DFT results

crystal	symmetry	system	measured	theory	net spin moment [μ_B/atom]
Co4Ag3	R-3m	-	-	r²SCAN	1.1
La2NiO4 (lanthanum nickel oxide)	I4/mmm	(001) plane strained biaxially by +2%	-	r²SCAN	0.3
L21 FeCo2Ga	-	pressurized to 4.5 GPa	FeCo2Ga (Fm-3m) at ambient pressure: saturation moment per atom = 1.3 μB (low temperature compared to Tc, SQUID magnetometry)	PBEsol+SOC	1.2
Co-Ni-Sn compound Co5NiSn6	Cmmm	-	-	SOGGA11	0.2